Simulation summary

HSE gives a gold-on-tungsten substitution (Au_W) in WGe2 (tungsten digermanide) (I4/mmm) (on 1 of 9 sublattice sites) a substitution energy of 2.6 eV.
HSE gives ZnRhF6(10-10) (R-3) (film 5.8 angstroms in thickness) (remark: doubtful: this k-mesh is coarse for a metal) an electron affinity (EA) of 7.6 eV.